DFT results

Within r2SCAN+rVV10, BiO9Sb3 [P21/m] is found to have an enthalpy of formation of -1.53 eV atom⁻¹.
Within r2SCAN meta-GGA, the (201) surface of B20 MnSi [P213] is found to have a work function of 4.42 eV.
OSc2Tl2Y2 [I4/mmm] (temperature: 300, mass of: Tl, mass: 69.7) was studied in Boltzmann equation in r2SCAN, with Tl's mass set to 69.7 (remark: without scattering by electrons; metallic, and in good metals electrons carry most of the heat; the lattice part leaves out scattering by electrons, so may be too high), where its κ_l,avg (300 K, BTE, r2SCAN, mass of one element modified) equals 7.20 W/(m K), its maximum directional κ_L at 300 K from the r2SCAN phonon Boltzmann transport equation with one element's mass modified equals 9.22 W/(m K), its r2SCAN BTE phonon thermal conductivity κ_ph in the direction of poorest heat conduction at 300 K, with one element assigned a different mass equals 3.18 W/(m K), its r2SCAN-BTE phonon thermal conductivity anisotropy factor (highest/lowest direction) at 300 K after changing the atomic mass of one element equals 2.90, its isotopically pure average lattice thermal conductivity at 300 K (r2SCAN, BTE, one element's mass changed) equals 7.21 W/(m K) and its κ_ph,a (300 K, r2SCAN BTE, modified mass for one atomic species) equals 9.22 W/(m K).
Within r2SCAN+rVV10, WC-type HfS (10-12) [P-6m2] is found to have a surface energy γ of 2.01 J/m².
HfMoSb4 (40-1) [Cm] was studied in DFT-LDA, where its surface energy γ equals 1.12 J/m².
CTiV2 [P4/nmm] was studied in r2SCAN, from the Fermi surface, where its average plasma frequency equals 2.84 eV.
N3SiV4 [Cmcm] (start: r²SCAN) was studied in G0W0 from r2SCAN, where its G0W0 electron lifetime at 2 eV equals 2.52 fs, its hot-electron inelastic mean free path at 2 eV calculated with G0W0 equals 0.3 nm, its quasihole lifetime at 2 eV from one-shot GW equals 2.0 fs, its inelastic mean free path (IMFP) of 2 eV holes from G₀W₀ equals 0.5 nm and its hot-electron inelastic mean free path at 5 eV calculated with G0W0 equals 0.2 nm.
Within r2SCAN+rVV10, In2S4Te [I4/m] is found to have a maximum acousto-optic figure of merit M_2 for longitudinal waves of 191.00 10⁻¹⁵ s³/kg, a largest Brillouin scattering figure of merit n⁷p²/ρv of 4685.6 10⁻⁹ m² s/kg, a pressure dependence of the mean index of refraction d⟨n⟩/dP of 58.32 10⁻³ per GPa and a stress-optical constant C_max of 51.49 per TPa.
Within HSE06 hybrid DFT, MgSb2Se4 [R-3m] is found to have a computed smallest direct gap of 0.76 eV.
BiO4Ta (111) [Pnna] was studied in r2SCAN meta-GGA, where its surface energy γ equals 0.93 J/m².
As4HgIn4Se [R3m] was studied in r2SCAN+rVV10, where its phonon mean free path at 50% cumulative lattice thermal conductivity at 300 K (BTE, r2SCAN) equals 24.1 nm and its four-phonon (4ph) share of scattering among the phonons responsible for heat transport at 300 K from the Peierls–Boltzmann equation in r2SCAN equals 29.4 %.
Within r2SCAN+rVV10, Br5Cd2Cs [P21/m] (remark: without LO-TO splitting) is found to have a highest phonon wavenumber at q = 0 (without LO–TO splitting) of 232 cm⁻¹.
Ca7Mo4O19 [C2/m] was studied in HSE06 hybrid DFT, where its volume equals 12.1 A^3/atom.
Within DFT (PBEsol), Heusler FeRu2Si (331) is found to have a work function of 4.85 eV.
Within DD-r2SCANH, KNO2 [P21/c] is found to have a computed band gap of 8.00 eV.
Within r2SCAN meta-GGA, Ni3O8SbZn2 [R-3m] is found to have a total magnetic moment per atom of 0.00 Bohr magnetons per atom.
Hf5GaSn3 [P63/mcm] was studied in G0W0 from r2SCAN, where its band narrowing at E_F from r2SCAN to G0W0 equals 1 %, its r2SCAN+G0W0 occupied QP bandwidth equals 10.89 eV and its G0W0 quasiparticle weight at the Fermi level (r2SCAN starting point) equals 0.723.
BaOSZn [Cmcm] was studied in HSE06 hybrid DFT, where its largest principal value of the lattice thermal conductivity tensor at 300 K (HSE06, phonon BTE) equals 3.15 W/(m K).
Co3Ni7 (310) [C2/m] was studied in r2SCAN meta-GGA, where its work function equals 4.62 eV.
Within r2SCAN+DMFT at 600 K with no U on the anions, paramagnetic, at long wavelengths, Ga4O9V2 [P-3c1] is found to have a DMFT refractive index n in the long-wavelength limit of 2.26.
Hf2N3Sc [C2/m] was studied in r2SCAN meta-GGA, where its lowest plasma energy E_p over electric-field directions equals 6.74 eV, its ω_p,mid/ω_p,max (principal values) equals 0.97, its solar absorptance of a flat surface equals 16 %, its visible light transmission (VLT) at 10 nm film thickness equals 81 %, its Q_LSP (−ε′/ε″) at 633 nm equals 9.09 and its reflectance at 633 nm equals 94 %.
Bi2O12S3 [C2/c] was studied in r2SCAN with independent particles and HSE06's gap, at long wavelengths, where its static birefringence Δn (IPA) equals 0.056 and its n(0) (IPA) equals 1.75.
Within r2SCAN meta-GGA, Nb8Os [I4/mmm] is found to have a mass per unit volume of 9.86 g/cm3, a signed distance to the hull of all other phases (positive above) of 12 meV atom⁻¹, an atomisation energy per atom of 6.72 eV atom⁻¹ and a total density of states (TDOS) at E_F of 0.93 per eV per atom.
Within Meep, on r2SCAN, GaLa2Si [P21/m] is found to have a wire-grid polarisation extinction ratio for 365 nm light of 26.1 dB and an optical transmission through the wire-grid polarizer (WGP) at 365 nm of 66 %.
Ba5In4S7Te4 [Imm2] was studied in strained cells' stresses (r2SCAN), where its longitudinal modulus C_L as entered in AMSET equals 55 GPa.
Li2Se3Sn [Cmc21] was studied in r2SCAN+rVV10, where its enthalpy of formation equals -0.93 eV atom⁻¹.
Experimentally, Ga2O3 (C2/m) has a band gap of 4.8 eV. monoclinic Ga2O3 was studied in HSE06 hybrid DFT, where its computed band gap equals 4.18 eV.
tetragonal Bi2O9SrTa2 was studied in r2SCAN meta-GGA, where its enthalpy of formation equals -2.58 eV atom⁻¹.
Within HSE06 hybrid DFT, BiCl2NdO2 [P4mm] is found to have a volume of 18.6 A^3/atom.
wurtzite CdSe [P63mc] was studied in AMSET without the carriers' screening of phonons (r2SCAN's bands fitted to HSE06's, with spin-orbit coupling), where its fraction of hole scattering due to polar phonons in the pure crystal at 600 K equals 96 %, its ratio of the maximum p-type power factor along the best axis to the worst-axis power factor at the same carrier concentration (AMSET, 600 K) equals 1.0, its p-type PF_max (AMSET, best axis, 600 K) equals 8.7 μW/(cm K²), its AMSET-predicted p-type electrical conductivity at a carrier density of 10¹⁹ cm⁻³ and T = 600 K equals 14 S/cm and its μ_p from AMSET at 600 K and 10¹⁹ holes/cm³ equals 9 cm2/V·s.
CuPbS3Y [Pnma] was studied in r2SCAN+rVV10, where its total magnetic moment per atom equals 0.00 Bohr magnetons per atom.
SbSc4Te3 [I4/mmm] was studied in r2SCAN+D4, where its rigidity modulus equals 37 GPa and its E-modulus equals 94 GPa.